In3GaAs4(11-20) surface (P3m1), 4.2-Å-thick slab by PBEsol → VBM depth below vacuum 5.38 eV
YWN3 (Pm), P-on-N substitution (site 2 of 3), on 1 of 21 sublattice sites by N12 → calculated maximum gap around the Fermi energy 0.827 eV, calculated energy of the lowest unoccupied state relative to the highest occupied state 0.827 eV
Bi4S3OTe2 (C222) by r2SCAN → average volume per atom 26.1 Å³ per atom
Sr2GeO4 (P21/c), H-on-O substitution (site 3 of 4), on 1 of 16 sublattice sites by r2SCAN+D3(BJ) (remark: doubtful: it includes the strain energy of another functional's geometry) → ΔE_sub 5.11 eV
In2Al4N5As (P3m1), neutral native Al interstitial, 48-atom cell, μ_i = μ_i(pure element) by BEEF-vdW (remark: doubtful: it includes the strain energy of another functional's geometry) → defect formation enthalpy ΔH_f 3.44 eV
Fe3Al4 (C2/m) by PBEsol → D(E) averaged from about 0.4 eV below to about 0.4 eV above E_F 0.626 states/eV per atom, degree of spin polarisation around E_F -31.98 %, largest on-site spin moment 1.934 Bohr magnetons
Ti3AuH3 (Pm-3n), Ga-on-Au substitution, on 1 of 4 sublattice sites by PBEsol+SOC → D(E) averaged from about 0.4 eV below to about 0.4 eV above E_F 0.574 states/eV per atom
PtAg3(010) surface (C2/m), 4.2-Å-thick slab by PBEsol → workfunction 4.57 eV
Pt4NiAlCo4 (Cmmm) by r2SCAN → formation energy per atom -0.30 eV per atom
ZrTiCo2Ni12 (I4/mmm) by EAM (force field) → modulus of rigidity (Hill average) 67.29 GPa, aggregate Young's modulus Y (VRH) 177.8 GPa, maximum zone-centre vibrational frequency of the computational cell 347.8 cm⁻¹, VRH Poisson's ratio 0.321, v_L (polycrystal) 5.462 km/s, isotropic aggregate V_S 2.805 km/s
Au2Sb(0001) surface (P63/mmc), 12.8-Å-thick slab by rVV10 (remark: doubtful: it includes the strain energy of another functional's geometry) → γ_surf 1.20 J m-2
Ag5Cu2 (C2/m) by PBEsol → D(E) averaged from about 0.2 eV below to about 0.2 eV above E_F 0.271 states/eV per atom
LaNi2Si2 (P4/nmm), neutral La-site vacancy, simulation box of 30 atoms by r2SCAN+rVV10 → D(E) averaged from about 0.4 eV below to about 0.4 eV above E_F 0.577 states/eV per atom
Zr4PtCu (P4/mmm), (110) surface, 9.3 Å film by r2SCAN → workfunction 3.75 eV
HfS3 (P21/m), Sb-on-S substitution (site 3 of 3), on 1 of 24 sublattice sites by r2SCAN+D3(BJ)-ATM (remark: doubtful: it includes the strain energy of another functional's geometry) → ΔE_sub 3.98 eV
monoclinic AlNbO4, Zr-on-Al substitution, on 1 of 6 sublattice sites by HSE06 → calculated maximum gap around the Fermi energy 3.710 eV, calculated energy of the lowest unoccupied state relative to the highest occupied state 1.282 eV, total magnetic moment per cell 1 Bohr magnetons, largest on-site spin moment 0.399 Bohr magnetons